crystal, theory, remark, reaction threshold energy from thermochemistry at 0 K [eV]
gas-phase dissociative electron attachment e⁻ + IrCp(PMe3) → Ir(PMe3)⁻ + Cp, r²SCAN-D4//ωB97X-D3(BJ), not checked against measurements; a ground state's spin is unsure, 2.96
electron-impact ion-pair formation from gas-phase SiFCl2 giving SiFCl⁺ and Cl⁻, PBE0-D3(BJ)//ωB97X-D3(BJ), not checked against measurements, 9.35